DFT results

When a Sb-for-N substitution (Sb_{N}) (site 2 of 2) in In₂NP (Pmm2, #25) (substitution level 1/6) is calculated with r2SCAN, the unit-cell parameter a is 3.954 Å, the lattice constant b is 11.96 Å, the unit cell dimension c is 5.497 Å, the ⟨dNN⟩ (dopant site, 4-fold coordination) is 2.694 Å and the relative change in mean atomic volume is 7.890 %.
We ran r2SCAN on a Cd-for-Al substitution (Cd_{Al}) (site 1 of 3) in Ru₇CuAl₆ (P4/mmm, #123) (16.7% Cd substitution) and found that its unit-cell parameter a is 2.980 Å, its unit cell dimension c is 21.48 Å, its ⟨dNN⟩ (dopant site, 8-fold coordination) is 2.826 Å and its relative change in mean atomic volume is 3.365 %.
We ran r2SCAN on a Cd-for-Ga substitution (Cd_{Ga}) in orthorhombic gallium sesquiselenide (substitution level 1/18) and found that its unit-cell parameter a is 3.836 Å, its lattice constant b is 11.72 Å, its unit cell dimension c is 5.679 Å, its ⟨dNN⟩ (dopant site, 4-fold coordination) is 2.615 Å and its relative change in mean atomic volume is 0.892 %.
When Ag2MnF6 (C2/m) is calculated with PBEsol, the unit-cell parameter a is 5.453 Å, the lattice constant b is 9.183 Å and the unit cell dimension c is 4.846 Å.
We ran PBEsol on a Fe-for-Ir substitution (Fe_{Ir}) in UIr₃B₂ (P6/mmm, #191) (substitution level 1/18) (remark: doubtful) and found that its unit-cell parameter a is 5.386 Å, its unit cell dimension c is 3.112 Å, its ⟨dNN⟩ (dopant site, 4-fold coordination) is 2.118 Å and its relative change in mean atomic volume is -1.132 %.
We ran rVV10 on InSbSe₄ (P2/m, #10) and found that its unit-cell parameter a is 5.496 Å, its lattice constant b is 4.036 Å and its unit cell dimension c is 7.103 Å.
We ran r2SCAN+D3(BJ) on an In-for-Zr substitution (In_{Zr}) in Zr₂Sn₂PtS₁₀ (P3̄m1, #164) (substitution level 1/6) and found that its unit-cell parameter a is 3.644 Å, its unit cell dimension c is 28.29 Å, its ⟨dNN⟩ (dopant site, 6-fold coordination) is 2.620 Å and its relative change in mean atomic volume is -1.117 %.
When a Fe-for-Ni substitution (Fe_{Ni}) (site 1 of 2) in Co₂Ni₂Cu₃ (R3m, #160) (12.5% Fe substitution) is calculated with r2SCAN, the unit-cell parameter a is 2.488 Å, the unit cell dimension c is 43.14 Å, the ⟨dNN⟩ (dopant site, 12-fold coordination) is 2.493 Å and the relative change in mean atomic volume is 0.498 %.